DFT results

When a (001)-oriented C49 titanium disilicide surface (9.0 Å slab) is calculated with LDA, the density of states within about 0.2 eV of the Fermi level is 0.365 states/eV per atom.
When a (112̄0)-oriented NiAs-type titanium arsenide surface (5.4 Å slab) is calculated with PBE (remark: doubtful: it includes the strain energy of another functional's geometry), the surface energy is 1.5 J/m2.
In experiments on MgO (fcc, Fm-3m), the formation enthalpy is -143.84 kcal/mol (298 K). When wurtzite MgO (P63mc) is calculated with MACE-MPA-0 (machine-learned potential), the energy of formation is -2.8 eV/atom.
We ran TPSS on La substituting for Sr in cubic SrTiO3 (Pm-3m) (1 in 8) (remark: doubtful: it includes the strain energy of another functional's geometry) and found that its substitution energy is -1.2 eV.
We ran r2SCAN on Sn2GeN4 (P21/m) and found that its density is 5.723 g/cm³, its mean distance to the nearest neighbour is 1.920 Å, its lattice constant a is 8.539 Å, its lattice constant b is 3.309 Å, its lattice constant c is 8.608 Å and its β of the conventional cell is 119.1 °.
We ran PBE on monoclinic HfSn₃Se₃S₅ (Cm) and found that its mean electron mass is 0.62 m_e.
When a (100)-oriented orthorhombic AuSn₂Sb₂ surface (Aea2) (9.9 Å slab) is calculated with PBE, the density of states within about 0.2 eV of the Fermi level is 0.346 states/eV per atom.
When a 2D form of monoclinic SnPtS₂Se₂ (P2/m) (1 layer thick) is calculated with r²SCAN+rVV10, the ionization energy is 6.3 eV.
We ran PBE on a (100)-oriented tetragonal Co₂NiSi₆ surface (I4/mmm) (5.7 Å slab) and found that its mean distance to the nearest neighbour is 2.305 Å, its distance between the film's outermost nuclei is 3.801 Å and its shortest distance between two atoms is 2.286 Å.
When antifluorite Li2S (Fm-3m) is calculated with PBEsol, the theoretical band gap is 3.2 eV.
We ran SevenNet-0 (machine-learned potential) on orthorhombic In₃GaP₂As₂ (Fmm2) and found that its bulk modulus is 53 GPa.
We ran RPBE on a (112̄0)-oriented trigonal Mg₂CdZnS₄ surface (P3m1) (10.1 Å slab) (remark: doubtful: it includes the strain energy of another functional's geometry) and found that its surface energy is 0.4 J/m2.
When a 2D form of tetragonal silver iodide (layer count 2) is calculated with HSE06, the ionization energy is 6.2 eV.
When Nbᵢ⁰ in trigonal NbSeTe (P3m1) (vs. pure elements, 36 atoms/cell) is calculated with PBE+D3(BJ), the defect formation energy is -1.1 eV.
We ran r2SCAN on a (100)-oriented monoclinic RuPdGeSi surface (P2₁) (4.8 Å slab) (remark: doubtful: the cells may differ in a second way, such as a distortion that only some of them made, so their differences needn't come from the stated change) and found that its surface energy is 1.2 J/m2.
When a sheet of MgSn5O6 (Pmm2) (2 layers) is calculated with PBEsol+D3 (remark: doubtful), the ionization energy is 4.5 eV.
When Mn3Ga (P63/mmc) is measured, the ordered moment is 2.4 μB (D0_19, for Mn). We ran PBE on hexagonal Mn3Ga (P63/mmc) (remark: not the ground state; doubtful: the run may have ended in a false, metastable or unconverged electronic or spin state) and found that its density of states within about 0.2 eV of the Fermi level is 1.633 states/eV per atom, its spin polarisation near the Fermi level is 49.89 % and its largest spin moment on one atom is 1.306 μB.
When Va_{O}⁰ (site 1 of 4) in orthorhombic Mg₂CdZnO₄ (Pmm2) (supercell of 32 atoms) is calculated with HSE06, the theoretical widest gap near the Fermi level is 2.535 eV and the theoretical gap between filled and empty levels is 2.535 eV.
We ran WC on As_{Si} (site 5 of 9) in rhombohedral GeSi₉ (R3m) (1 of 36 replaced) (remark: doubtful: it includes the strain energy of another functional's geometry) and found that its substitution energy is 0.3 eV.
We ran PET-OMat-S (machine-learned potential) on Mo_{Ti} in orthorhombic HfTiC₂ (Pmmn) (1 of 8 replaced) and found that its substitution energy is 1.2 eV.
We ran LDA on the (10-10) surface of InScS3 (P63/mmc) (14.4 Å film) (remark: doubtful: it includes the strain energy of another functional's geometry) and found that its surface energy is 0.6 J/m2.
We ran PBEsol on cubic AlB₃P₄ (P4̄3m) and found that its energy of formation is -0.2 eV/atom.
We ran EAM (force field) on the (110) surface of L10 CoNi (P4/mmm) (6.9 Å film) and found that its surface energy is 2.8 J/m2.
We ran PBEsol on monoclinic Al₃In₃S₇ (Pm) and found that its volume is 21 Å³/atom.